DFT results

initially bare diamond(100), with symmetric dimers (2×1), after adsorbing 1.0 HF per nm², surface area of 1.01 nm² per cell; r2SCAN+rVV10 (remark: from a provisional projection; r2SCAN+rVV10's magnetism here may be an artefact); mean H-C ICOHP (added H bonded to 1 C) -8.30 eV; mean H-C bond order ICOBI (added H bonded to 1 C) 0.90